[r²SCAN+rVV10] Ge₁₁MoTe₈Se₄ (No. 156): volume per atom = 25.1 A^3/atom
[r2SCAN] Fe₄YP₂ (No. 136): formation energy = -0.64 eV/atom
[r2SCAN] K₂Si₂H₇ (No. 146): D_calc = 1.30 g cm⁻³, decomposition energy (negative if stable) = 59 meV atom⁻¹, cohesive energy of the solid = 2.64 eV/atom
[r2SCAN] Mo₆MgSe₈ (No. 2), (100) face: surface energy = 0.27 J m⁻²